Within GGA-PBE, AlInSc2N4 (space group Pmmm, No. 47) (remark: doubtful: the cell and its end members may not have kept one structure) is found to have an alloy formation enthalpy from the Pmmm parent compounds Sc3AlN4 and In3AlN4 of 16.62 meV/atom.
ScIn2AlN4 (space group Pmmm) was studied in GGA-PBE (remark: doubtful: the cell and its end members may not have kept one structure), where its alloy formation enthalpy from the Pmmm parent compounds Sc3AlN4 and In3AlN4 equals 50.53 meV/atom.